First-principles data

tetragonal Nb4N5 [I4/m, No. 87] was studied in r2SCAN, where its highest mode slope equals 4.0 cm-1/GPa, its highest mode Gruneisen parameter equals 1.78, its least Gruneisen parameter of modes from 50 cm-1 equals -0.09 and its bulk modulus equals 287 GPa.
C14 Laves phase ThTc2 was studied in PBEsol with spin–orbit coupling, where its phonon energy below which half of the resistivity at 77 K lies equals 9.9 meV.
Within HSE06, triclinic KAlAs2O7 [P-1, No. 2] is found to have an electronic permittivity of 2.69, a refractive index of 1.64, a birefringence of 0.047, a reflectance below the gap of 0.059 and an electronic polarisability of 12.7 Å³ per formula unit.
PrMgPt [P-62m] was studied in r2SCAN (remark: without LO-TO splitting), where its top optical phonon equals 277 cm⁻¹.
Electrons in orthorhombic SrB4O7 [Pmn21, No. 31] was studied in HSE06 with spin–orbit coupling, where its highest power factor over relaxation time (300 K) equals 4.2 ×10¹⁰ W/(m K² s), its highest power factor over relaxation time (600 K) equals 12 ×10¹⁰ W/(m K² s) and its highest power factor over relaxation time (900 K) equals 24 ×10¹⁰ W/(m K² s).
Within r2SCAN with spin–orbit coupling, electrons in trigonal Ca5Nb4O15 [P-3m1, No. 164] is found to have a Seebeck coefficient at 900 K (doping 1e+18 per cm³) of -795 μV/K, a Seebeck coefficient at 900 K (doping 1e+19 per cm³) of -596 μV/K, a Seebeck coefficient at 900 K (doping 1e+20 per cm³) of -398 μV/K and a Seebeck coefficient at 900 K (doping 1e+21 per cm³) of -201 μV/K.
Holes in rhombohedral BaCa6O(PO4)4 [R-3m, No. 166] was studied in r2SCAN with spin–orbit coupling (remark: The holes are so heavy that they may hop rather than move in bands, which the calculation assumes), where its Seebeck coefficient at 900 K (doping 1e+18 per cm³) equals 817 μV/K, its Seebeck coefficient at 900 K (doping 1e+19 per cm³) equals 619 μV/K, its Seebeck coefficient at 900 K (doping 1e+20 per cm³) equals 420 μV/K and its Seebeck coefficient at 900 K (doping 1e+21 per cm³) equals 215 μV/K.
Within r2SCAN+rVV10, tetragonal LaSbTe [P4/nmm, No. 129] (remark: In frozen waves, with the same functional and other k-points, the mode nearest to the one at 112i cm⁻¹ lies at 67i, so that frequency is doubtful) is found to have a percent change of axes for 1 percent of volume (a) of 0.29 and a percent change of axes for 1 percent of volume (c) of 0.43.